First-principles data

formula; functional; remark; mean coordination by solid-angle shells; mean bond length by solid-angle shells [Å]
B35Co25Fe40 glass; DFT-r2SCAN; "a learned potential made the glass; the density missed its lab check"; 11.755; 2.358
B26Co59P7Ta8 glass; DFT-r2SCAN; "a learned potential made the glass; the density missed its lab check"; 11.660; 2.398
Ni78Zr22 glass; DFT-r2SCAN; "a learned potential made the glass; the density missed its lab check"; 11.940; 2.61
B13Co68Zr19 glass; DFT-r2SCAN; "a learned potential made the glass; the density missed its lab check"; 11.990; 2.57
Ni51Zr49 glass; DFT-r2SCAN; "a learned potential made the glass; the density missed its lab check"; 12.133; 2.857
Fe8Ni75Y17 glass; DFT-r2SCAN; "a learned potential made the glass; the density missed its lab check"; 12.050; 2.661
amorphous Fe70B18Mo12; DFT-r2SCAN; "a learned potential made the glass; the density missed its lab check"; 12.355; 2.521
Mg10Ni38Zr52 glass; DFT-r2SCAN; "a learned potential made the glass; the density missed its lab check"; 12.190; 2.939
amorphous Ni85W15; DFT-r2SCAN; "a learned potential made the glass; the density missed its lab check"; 12.120; 2.511
Nb35Ti27Zr38 glass; DFT-r2SCAN; "a learned potential made the glass; the density missed its lab check"; 12.537; 3.061
B5Co81Fe7Zr7 glass; DFT-r2SCAN; "a learned potential made the glass; the density missed its lab check"; 12.420; 2.54
B5Co73Ge13Zr9 glass; DFT-r2SCAN; "a learned potential made the glass; the density missed its lab check"; 12.135; 2.567